Calculated properties

Calculations on Cs2TiWN4 (I-4) with hybrid DFT (HSE06) yield a bulk elastic modulus of 80 GPa.
Calculations on Ir3Pt9Al4 (Amm2) with SevenNet-l3i5 (machine-learned potential) yield a bulk elastic modulus of 239 GPa.
Calculations on HgCu5 (Amm2) with PET-MAD-S 1.6 (machine-learned potential) yield a bulk elastic modulus of 114 GPa.
With SevenNet-l3i5 (machine-learned potential), we obtain for In3GaAl2P6 (C222) a bulk elastic modulus of 65 GPa.
Calculations on BaZn2Si (R3m) with DFT (PBEsol) yield a bulk elastic modulus of 50 GPa.
Calculations on NbVSe5 (P4/nmm) with PET-MAD-S 1.6 (machine-learned potential) yield a bulk elastic modulus of 31 GPa.
Calculations on Ge9Sn (I-4) with GFN1-xTB (tight binding) yield a bulk elastic modulus of 70 GPa.
With hybrid DFT (HSE06), we obtain for IrRh6In (P4/mmm) a bulk elastic modulus of 261 GPa.